{"formula": "wz-Al0.67Sc0.33N with a cation-site In concentration of 8.33%", "case": "stress-free, one quasi-random Al28Sc16In4N48 cell, uniform polarization reversal through the layered hexagonal structure", "xc": "HSE06 on r2SCAN+rVV10 geometries", "remark": "not checked against measurements", "polarization reversal barrier [meV per formula unit]": 103.6}
{"formula": "wurtzite Al0.67Sc0.33N with Mg on 8.33% of the cation sites and O on 8.33% of the anion sites", "case": "stress-free, one quasi-random Al28Sc16Mg4N44O4 cell, lowest unconstrained path found for polarization reversal in 48 formula units", "xc": "HSE06 on r2SCAN+rVV10 geometries", "remark": "not checked against measurements", "polarization reversal barrier [meV per formula unit]": 55.3}